Computed values

Ta5Mn4Co [P4/mmm, tetragonal] | r2SCAN meta-GGA | shear modulus: 120 GPa | Young's modulus: 310 GPa | Poisson ratio: 0.29 | density: 13.8 g/cm³ | hydrostatic bulk modulus: 246 GPa | universal anisotropy index: 0.24
C14H20O3S [C2, monoclinic] | r2SCAN+rVV10 shifted to the HSE06 gap | onset of direct absorption at 1 per μm: 5.18 eV | theoretical onset above band gap: 0.10 eV | onset of direct absorption at 10 per μm: 5.58 eV | direct absorption at 589 nm: 0.00 per μm | efficiency of an ideal solar cell 0.5 μm thick by direct absorption: 0.0 %
La4CoSn [C2/m, monoclinic] | r2SCAN meta-GGA | resistivity times mean free path along worst axis: 53.4 ×10⁻¹⁶ Ω m² | spin polarisation of current: -15 %
K2CaHgCl6 [R3, rhombohedral] | r2SCAN+rVV10 | electron effective mass: 0.80 m_e
Mn4Co3Ni [I4/mmm, tetragonal] | r2SCAN meta-GGA | states at the Fermi level per eV per atom of its element (Mn 3d): 0.67 | states at the Fermi level per eV per atom of its element (Co 3d): 0.90 | states at the Fermi level per eV per atom of its element (Ni 3d): 0.22
LaSc5 [Cm, monoclinic] | r2SCAN meta-GGA | states at the Fermi level: 1.06 per eV per atom
Sr4Ca3Sn3N2 [Cmmm, orthorhombic] | r2SCAN meta-GGA | reflectance (450 nm): 39 % | reflectance (550 nm): 39 % | reflectance (633 nm): 38 % | reflectance (650 nm): 37 %
CaPtIn [P-62m] | r2SCAN meta-GGA | permittivity at 633 nm (ε1): -9.9 | permittivity at 633 nm (ε2): 14
Sr4CoFeO8 [Cmmm] | r2SCAN+U | gap slope with pressure: 5.3 meV/GPa | theoretical gap slope with log volume: -0.63 eV | theoretical least direct gap slope with log volume: -1.94 eV | log moment slope with log volume: 0.20 | hydrostatic bulk modulus: 121 GPa
KCrH4 [P-1, triclinic] | r2SCAN meta-GGA | nearest neighbours (Cr–H): 1.67 Å | nearest neighbours (K–H): 2.74 Å
C12H18N2O2 [C2/c, monoclinic] | r2SCAN+rVV10 shifted to the HSE06 gap | refractive index at long wavelengths: 1.71 | electronic permittivity: 2.93 | refractive index at 589 nm: 1.74 | birefringence at long wavelengths: 0.221 | birefringence at 589 nm: 0.250 | Abbe number: 28
LiGdBr4 [I41/a, tetragonal] | r2SCAN+rVV10 | distance to the valence top of the other spin: 0.00 eV
Ti4Rh5In [P4/mmm, tetragonal] | r2SCAN meta-GGA | elastic constant (C11): 260 GPa | elastic constant (C12): 123 GPa | elastic constant (C13): 173 GPa | elastic constant (C33): 231 GPa | elastic constant (C44): 61.6 GPa | elastic constant (C66): 57.1 GPa
Rh3Zn2Ga [Cmmm] | r2SCAN meta-GGA | resistivity times mean free path along worst axis: 10.6 ×10⁻¹⁶ Ω m²
C12H14Cl2N2OS [P-1, triclinic] | HSE06 hybrid DFT | theoretical least direct gap: 3.85 eV | theoretical band gap with spin-orbit coupling: 3.85 eV
Ba2Ni3As4 [Fmmm, orthorhombic] | r2SCAN meta-GGA | states at the Fermi level per eV per atom of its element (Ba 5d): 0.28 | states at the Fermi level per eV per atom of its element (Ni 3d): 0.71 | states at the Fermi level per eV per atom of its element (As 4s): 0.010 | states at the Fermi level per eV per atom of its element (As 4p): 0.42
Y3Mg3IrPt2 [P-62m, hexagonal] | r2SCAN meta-GGA | theoretical band gap with spin-orbit coupling: 0.00 eV
BaPtPb3 [I4mm] | r2SCAN meta-GGA | interband ε2 (0.5 eV): 33 | interband ε2 (0.75 eV): 22 | interband ε2 (1 eV): 28 | interband ε2 (1.25 eV): 25 | interband ε2 (1.5 eV): 27 | interband ε2 (2 eV): 22
ScCr2Al4 [I4/mmm, tetragonal] | r2SCAN meta-GGA | site moments (Sc): 0.07 μB
LaPt5Si2 [Immm] | r2SCAN meta-GGA | plasma frequency: 3.52 eV | rms Fermi velocity: 4.53 ×10⁵ m/s | resistivity times mean free path: 20.0 ×10⁻¹⁶ Ω m² | lowest plasma frequency: 3.28 eV | highest plasma frequency: 3.93 eV | resistivity times mean free path along best axis: 15.7 ×10⁻¹⁶ Ω m²
NiPdRhS4 [Imma, orthorhombic] | r2SCAN meta-GGA (remark: metallic, and in good metals electrons carry most of the heat) | bulk over shear modulus: 3.83 | longitudinal sound speed: 5.45 km/s | transverse sound speed: 2.40 km/s | mean sound speed: 2.70 km/s | Debye temperature: 315 K | minimum lattice thermal conductivity: 0.87 W/(m K)
SrRhPd2Ga4 [R-3m, rhombohedral] | r2SCAN meta-GGA | mean Bader basin volume (Sr): 20.6 Å³ | mean Bader basin volume (Rh): 16.6 Å³ | mean Bader basin volume (Pd): 20.7 Å³ | mean Bader basin volume (Ga): 17.1 Å³
GeSbTe3 [P21/m, monoclinic] | HSE06 hybrid DFT | theoretical band gap: 0.00 eV
Y5Si2Sb [I4/mcm, tetragonal] | r2SCAN meta-GGA | elastic constant (C11): 118 GPa | elastic constant (C12): 16.0 GPa | elastic constant (C13): 51.2 GPa | elastic constant (C33): 95.0 GPa | elastic constant (C44): 47.8 GPa | elastic constant (C66): 24.9 GPa